Calculated properties

cubic Al$_3$InP$_4$ [P$\bar{4}$3m], interstitial Pt (Pt$_\text{i}$), an ordered alloy by HSE06 hybrid DFT → distance from the Pt atom to its nearest neighbour, P (charge +2) 2.15 Å, distance from the Pt atom to its nearest neighbour, P (charge +1) 2.22 Å, distance from the Pt atom to its nearest neighbour, P (charge 0) 2.31 Å